Calculated properties

Compound; Symmetry; System; Method; Result
YScC3N6; Cm; -; WC; calculated bandgap 1.98 eV
tetragonal YZrAs; I4/mmm; neutral vacant zirconium site, relative to the pure elements, supercell of 30 atoms; GGA-PBEsol; E_form 0.91 eV